Calculated properties

GaZnNi$_{4}$Hf$_{2}$ (#149)
functional: PET-OMat-S (machine-learned potential)
modulus of rigidity (Hill average): 60.67 GPa
Young's modulus (Voigt–Reuss–Hill average): 161.4 GPa
maximum zone-centre vibrational frequency of the computational cell: 260.2 cm⁻¹
total-energy difference E − E(ordered P$\bar{3}$m1): 1.884 meV per atom
Poisson's ratio (Voigt–Reuss–Hill average): 0.330
polycrystalline P-wave velocity: 4.772 km/s

Ni$_{3}$CeB$_{2}$ (#191)
functional: PET-OMat-S (machine-learned potential)
modulus of rigidity (Hill average): 77.55 GPa
Young's modulus (Voigt–Reuss–Hill average): 201.8 GPa
second-order elastic constant C$_{11}$: 282.2 GPa
second-order elastic constant C$_{12}$: 129.4 GPa
second-order elastic constant C$_{13}$: 118.9 GPa
second-order elastic constant C$_{33}$: 232.7 GPa

Sb$_{4}$N$_{6}$O (#58)
functional: DFT (PBEsol)
modulus of rigidity (Hill average): 20.18 GPa
Young's modulus (Voigt–Reuss–Hill average): 54.18 GPa
Poisson's ratio (Voigt–Reuss–Hill average): 0.342
polycrystalline P-wave velocity: 4.503 km/s
transverse sound velocity v$_{t}$ of the polycrystalline aggregate: 2.205 km/s

MoErN$_{2}$ (#166)
functional: MACE-MPA-0 (machine-learned potential)
remark: not the ground state
modulus of rigidity (Hill average): 107.0 GPa
Young's modulus (Voigt–Reuss–Hill average): 273.3 GPa
second-order elastic constant C$_{11}$: 336.8 GPa
second-order elastic constant C$_{12}$: 136.8 GPa
second-order elastic constant C$_{13}$: 140.2 GPa
second-order elastic constant C$_{33}$: 331.6 GPa